Computed values

Calculations on MgTi5In2 (Amm2) with DFT-r2SCAN yield an average Bader volume of Mg of 6.4 Å^3, an average Bader volume of Ti of 16.5 Å^3 and an average Bader volume of In of 31.3 Å^3. With DFT-r2SCAN, we obtain for Fe1 Ga1 Hf1 Rh1 (No. 216) an average Bader volume of Hf of 12.3 Å^3, an average Bader volume of Fe of 13.6 Å^3, an average Bader volume of Rh of 18.6 Å^3 and an average Bader volume of Ga of 13.2 Å^3. With DFT-r2SCAN, we obtain for Ge1 Hg1 O8 P2 (No. 12) an average Bader volume of Hg of 21.4 Å^3, an average Bader volume of Ge of 5.7 Å^3, an average Bader volume of P of 2.8 Å^3 and an average Bader volume of O of 14.3 Å^3. Calculations on Br6 Ge1 Rb1 Sc1 (No. 149) with r2SCAN+rVV10 yield an average Bader volume of Rb of 29.4 Å^3, an average Bader volume of Sc of 10.4 Å^3, an average Bader volume of Ge of 17.3 Å^3 and an average Bader volume of Br of 40.5 Å^3. With DFT-r2SCAN, we obtain for Ge5 Pt2 Y5 (No. 12) an average Bader volume of Y of 16.0 Å^3, an average Bader volume of Pt of 25.6 Å^3 and an average Bader volume of Ge of 26.6 Å^3. With DFT-r2SCAN, we obtain for Ag5 Sr1 Zn7 (No. 44) an average Bader volume of Sr of 18.9 Å^3, an average Bader volume of Ag of 19.6 Å^3 and an average Bader volume of Zn of 16.3 Å^3. Calculations on Ag2 Cl6 Mn1 (No. 148) with r2SCAN+U+rVV10 yield an average Bader volume of Ag of 19.8 Å^3, an average Bader volume of Mn of 8.5 Å^3 and an average Bader volume of Cl of 24.5 Å^3. With DFT-r2SCAN, we obtain for Au1 B4 Pd12 (No. 204) an average Bader volume of Pd of 16.1 Å^3, an average Bader volume of Au of 17.5 Å^3 and an average Bader volume of B of 6.2 Å^3.